{"compound": "an O vacancy with added H near the interface of Hf0.5Zr0.5O2/SiO2 on Si(001)", "system": "0.1 Å into the amorphous Hf0.5Zr0.5O2 from interface 2, the first interface of SiO2 with Hf0.5Zr0.5O2", "method": "HSE06", "remark": "one site in one model; the defect moves or rebonds away from this site; includes a wider rearrangement of the stack; a lower structure may be missing; not checked against measurements", "H dissociation energy to an interstitial site 4.8 Å into a-Hf0.5Zr0.5O2, EF at the Si CBM (positive if bound) [eV]": -0.56}